| crystal | symmetry | case | functional | mean distance from Be to 2 O neighbours (for the defect's Be) [Å] | net spin moment [μB] |
|---|---|---|---|---|---|
| beta-Ga2O3 | C2/m | Be on Ga's site next to Ti on Ga's site, charge 0, at a 4-fold site of Ga and a 6-fold site of Ga, C1 symmetry | r2SCAN meta-GGA | 1.621 | 0 |